1. grain boundary diffusion of Pd along the Σ7 (321)[$\bar{1}$11] symmetric tilt boundary in fcc Au: RPBE (remark: the same calculation in r2SCAN missed its lab check) segregation energy from its most stable site in bulk Au (negative if bound) 0.04 eV